DFT results

* ReGe2 in C2/m: r2SCAN (remark: with spin-orbit coupling) E_hull (compound itself excluded from the hull) 55 meV/atom
* 3C-SiC, temperature: 300: HSE06 lattice thermal cond. κ_latt ∥ c (T = 300 K, HSE06, Boltzmann eq.) 529.98 W/mK [experiment: thermal conductivity = 500 W/(m K) (3C, 298 K)]
* chalcopyrite SnMgAs2: HSE06+D3 mean atomic volume 26.4 Å³/atom
* B3 LiCl: r2SCAN G 9 GPa, elastic modulus 25 GPa [experiment: LiCl (NaCl structure, Fm-3m): Young's modulus = 47.97 GPa (polycrystal, 298 K, Voigt-Reuss-Hill average of single-crystal constants, from single-crystal elastic constants); LiCl (rock salt, Fm-3m): shear modulus = 19.23 GPa (295 K, Hill average of measured single-crystal constants, ultrasonic pulse)]